Calculated properties

compound; symmetry; case; experiment; functional; remark; result
SnGe2SeTe2; Cm, monoclinic; Bi replacing Te (site 1 of 2), 1-in-8 replacement; -; TPSS; -; calculated electronic gap between occupied and empty levels 0.000 eV
SnGeO4; Cmmm; (010) surface, 6.6 Å film; -; PBEsol; -; calculated smallest direct gap 1.344 eV
ordered MoS1.5Se0.5; P3m1, trigonal; neutral Mo vacancy (next to 6 S), 24-atom simulation cell, with respect to the elemental phases; -; LDA; doubtful: it includes the strain energy of another functional's geometry; defect formation enthalpy ΔH_f 7.11 eV
Ni2MnScP2; Pmc2_1, orthorhombic; -; -; PET-OMat-S (machine-learned potential); -; softest optical mode frequency at q = 0 (negative if unstable) 122.3 cm^-1
MoWTaN3; P3m1, trigonal; P replacing N (next to 3 Mo and 3 Ta), 1-in-12 replacement; -; PBE; -; electronic DOS in a window of about ±0.4 eV centered on the Fermi energy 0.433 states/eV per atom
MgCrO4; I41/amd; -; MgCrO4 (phase not stated): formation enthalpy = -321.1 kcal/mol (298 K); r2SCAN; -; enthalpy of formation -2.15 eV atom⁻¹
AgAu3Pd2; C2/m, monoclinic; -; -; SevenNet-0 (machine-learned potential); -; "Voigt–Reuss–Hill shear modulus 22.22 GPa; polycrystalline Young's modulus (Hill) 63.11 GPa; Poisson's ratio ν_H in the Hill approximation 0.420; speed of sound (longitudinal, polycrystalline) 3.306 km s⁻¹; S-wave velocity of the polycrystalline material 1.229 km s⁻¹; Debye temperature from elastic constants 161.1 K"
ordered PbS0.5Se0.5(100) surface; P4/nmm, tetragonal; d_slab = 6.4 Å; -; TPSS; doubtful: it includes the strain energy of another functional's geometry; surface energy γ 0.44 J/m^2
BiMg2(010) surface; Amm2, orthorhombic; d_slab = 3.5 Å; -; r2SCAN; -; IP 3.89 eV
Zn3In2S6; P3m1; Cu substituting for Zn (site 3 of 3), 1 in 9; -; r2SCAN+D3(BJ); -; energy of substitution 0.91 eV
skippenite (Bi2Se2Te); R-3m, rhombohedral; 2D slab, thickness of 3 layers; -; HSE06@PBE; -; electron affinity (EA) 4.61 eV
VNa3O4; I-42m, tetragonal; ε_biaxial = +2.4%, strain plane (001); -; PBEsol+U; -; "calculated largest energy gap near the Fermi level 4.059 eV; calculated electronic gap between occupied and empty levels 4.059 eV"